Simulation summary

Formula	System	Functional	Remark	Dissociation energy (T = 0 K) [eV]
TiCl<sub>3</sub>(OSiH<sub>3</sub>)⁻(g) → TiCl<sub>3</sub>(g) + SiH<sub>3</sub>O⁻(g)	-	ωB97M-V//ωB97X-D3(BJ)	not checked against measurements; unsure, as CCSD(T) disagrees	4.00
the gas-phase dissociation Rh(thd)(CO)⁺ → Rh(thd)⁺ + CO	thd: 2,2,6,6-tetramethyl-3,5-heptanedionato	ωB97M-V//ωB97X-D3(BJ)	not checked against measurements	1.53
gas-phase dissociation ReO3Me⁺ (rearranged) → ReO3⁺ + CH3	-	ωB97M-V//ωB97X-D3(BJ)	not checked against measurements; unsure, as CCSD(T) disagrees	3.97
gas-phase dissociation LaCl3(OMe2)⁻ → LaCl2(OMe2)⁻ + Cl	-	ωB97M-V//ωB97X-D3(BJ)	not checked against measurements	5.53
gas-phase dissociation AlMePh⁻ → AlPh⁻ + CH3	-	ωB97M-V//ωB97X-D3(BJ)	not checked against measurements	2.83
gas-phase dissociation AlMe(NH2)⁺ → Al(NH2) + CH3⁺	-	ωB97M-V//ωB97X-D3(BJ)	not checked against measurements	5.03
Cl loss from WFCl<sub>3</sub>⁺ to give WFCl<sub>2</sub>⁺ in the gas phase	-	ωB97M-V//ωB97X-D3(BJ)	not checked against measurements; a ground state's spin is unsure	3.81
H loss from SbH<sub>2</sub>I⁺ to give SbHI⁺ in the gas phase	-	ωB97M-V//ωB97X-D3(BJ)	not checked against measurements	1.71
gas-phase dissociation Se(NEtMe)(OH)⁻ → Se(NEtMe)⁻ + OH	-	ωB97M-V//ωB97X-D3(BJ)	not checked against measurements	1.36
cleavage of free Ni(CO)<sub>3</sub>(OH<sub>2</sub>)⁺ into Ni(CO)<sub>3</sub> and H<sub>2</sub>O with the charge remaining on Ni(CO)<sub>3</sub>	-	ωB97M-V//ωB97X-D3(BJ)	not checked against measurements; far from the other functionals; the double hybrid and the other functionals disagree	0.98
gas-phase reaction MoSF<sub>3</sub>⁻ → MoF<sub>3</sub> + S⁻	-	ωB97M-V//ωB97X-D3(BJ)	not checked against measurements	4.20
gas-phase dissociation Et2S⁺ → CH3CHSCH2CH3 + H⁺	parent molecule: diethyl sulfide	ωB97M-V//ωB97X-D3(BJ)	not checked against measurements	9.04
dissociation of gaseous Fe(C<sub>2</sub>H<sub>4</sub>)(CO)<sub>3</sub>⁻ into Fe(CO)<sub>3</sub>⁻ and C<sub>2</sub>H<sub>4</sub>	-	ωB97M-V//ωB97X-D3(BJ)	not checked against measurements; a ground state's spin is unsure	1.53
gas-phase dissociation Nb(NtBu)Br⁺ → NbBr + NtBu⁺ (rearranged)	-	ωB97M-V//ωB97X-D3(BJ)	not checked against measurements	4.52
gas-phase dissociation InMe2(StBu)⁺ → InMe(StBu)⁺ + CH3	-	ωB97M-V//ωB97X-D3(BJ)	not checked against measurements	0.93
gas-phase reaction CHClI⁻ → CClI + H⁻	-	ωB97M-V//ωB97X-D3(BJ)	not checked against measurements	4.68
the gas-phase dissociation IrCp(C2H4)(CO)⁻ → IrCp(C2H4)⁻ + CO	-	ωB97M-V//ωB97X-D3(BJ)	not checked against measurements; far from the other functionals; the ion is at best metastable; a dipole-bound anion wouldn't show in this basis	1.17
the gas-phase dissociation GaMe(NEt2)⁻ → Ga(NEt2) + CH3⁻	-	ωB97M-V//ωB97X-D3(BJ)	not checked against measurements	2.31
gas-phase dissociation SnMe(CF3)⁻ → Sn(CF3) + CH3⁻	-	ωB97M-V//ωB97X-D3(BJ)	not checked against measurements	3.84
the gas-phase dissociation CF2ICF2I⁻ (in loosely held pieces) → CF2ICF2⁻ (as loosely held pieces) + I	parent molecule: tetrafluoro-1,2-diiodoethane	ωB97M-V//ωB97X-D3(BJ)	not checked against measurements	0.95
unimolecular decomposition of the isolated H<sub>2</sub>SO<sub>4</sub> cation to SO<sub>2</sub>(OH) + OH⁺	parent molecule: sulfuric acid	ωB97M-V//ωB97X-D3(BJ)	not checked against measurements	5.49
gas-phase dissociation Bi(NMe2)3⁻ → Bi(NMe2)2⁻ + NMe2	-	ωB97M-V//ωB97X-D3(BJ)	not checked against measurements	0.73
gas-phase dissociation MoO2Me⁻ → Mo(O)Me⁻ + O	-	ωB97M-V//ωB97X-D3(BJ)	not checked against measurements; a ground state's spin is unsure	7.27
gas-phase dissociation PdMe2⁺ → PdMe + CH3⁺	-	ωB97M-V//ωB97X-D3(BJ)	not checked against measurements	3.57